V-Fe compound V<sub>10</sub>Fe (C2/m) by hybrid DFT (HSE06) → density of states within about 0.4 eV of the Fermi level 0.846 states/eV per atom
Ni-Au-Zn compound Ni<sub>3</sub>Au<sub>2</sub>Zn<sub>3</sub> (P-4m2), +1.5% uniaxial strain along [001], other dimensions held by LDA+SOC → density of states within about 0.2 eV of the Fermi level 0.442 states/eV per atom